Calculated properties

MS-B86bl predicts that Fe3Mo (Pm-3n) (remark: doubtful) has an E_form of 0.07 eV atom⁻¹.
GGA-PBEsol predicts that CoNi7Si2 (I4/mmm, #139) (remark: not the ground state; doubtful) has an E_form of -0.23 eV atom⁻¹.
DFT-LDA predicts that Mg2CuInSe4 (P1, #1) (ordered, space group P1, 50% unlike pairs) (remark: doubtful: it includes the strain energy of another functional's geometry) has an E_form of -0.76 eV atom⁻¹.
GAM gives MgTi2B6 (P6/mmm, #191) an E_form of -0.54 eV atom⁻¹.
r²SCAN predicts that InGa3AsSb3 (P3m1) has an E_form of -0.22 eV atom⁻¹.
SevenNet-0 (machine-learned potential) gives Au2SO3 (P21/c) (remark: doubtful: it relaxed to a cell whose proportions differ from the given one's by over 8%) an E_form of -0.59 eV atom⁻¹.
GGA-PBEsol gives Co8NiPt (P3m1, #156) an E_form of 0.04 eV atom⁻¹.
rSCAN predicts that Au7Ag2 (P-31m, #162) (remark: doubtful: it includes the strain energy of another functional's geometry) has an E_form of -0.04 eV atom⁻¹.
DFT-LDA predicts that Zr3Rh2PdAl3 (P-62m, #189) (remark: doubtful: it includes the strain energy of another functional's geometry) has an E_form of -0.86 eV atom⁻¹.
vdW-DF3-opt1 predicts that Sn4GeSi3 (P3m1) (remark: doubtful: it includes the strain energy of another functional's geometry) has an E_form of 0.21 eV atom⁻¹.
MACE-MPA-0 (machine-learned potential) gives InGa6As7 (R3m, #160) an E_form of -0.32 eV atom⁻¹.
HSE predicts that MgSc2N (P63/mmc) (remark: doubtful: it includes the strain energy of another functional's geometry) has an E_form of -1.04 eV atom⁻¹.